RuSiZr (Cc), neutral vacant silicon site (VSi) (next to 3 Ru and 6 Zr), supercell of 36 atoms; HSE06 hybrid DFT; electronic density of states near the Fermi level (within about 0.4 eV): 0.360 states/eV per atom
C$_4$Hf$_2$Ti$_3$ (C2/m), oxygen-for-carbon substitution (OC) (next to 1 Hf and 5 Ti), 1 out of 12; N12; electronic density of states near the Fermi level (within about 0.4 eV): 0.324 states/eV per atom
Hf$_4$N$_7$TiZr$_2$ (R3m), oxygen-for-nitrogen substitution (ON) (site 4 of 7), x_O = 14.3%; r2SCAN meta-GGA; electronic density of states near the Fermi level (within about 0.4 eV): 0.339 states/eV per atom
Li$_2$Tl (Cmcm); DFT (PBEsol); electronic density of states near the Fermi level (within about 0.4 eV): 0.290 states/eV per atom
cubic tantalum carbide; DFT (PBEsol); electronic density of states near the Fermi level (within about 0.4 eV): 0.311 states/eV per atom
AlSn$_5$Zn$_6$Zr$_4$ (Fmmm); DFT-LDA; electronic density of states near the Fermi level (within about 0.4 eV): 0.427 states/eV per atom
Ba2AuSb (P4/mmm), Ca substituting for Ba, 1 in 16; DFT (PBEsol); electronic density of states near the Fermi level (within about 0.4 eV): 0.392 states/eV per atom
CaP$_4$TiY$_2$ (P2/m); DFT (PBEsol); electronic density of states near the Fermi level (within about 0.4 eV): 0.222 states/eV per atom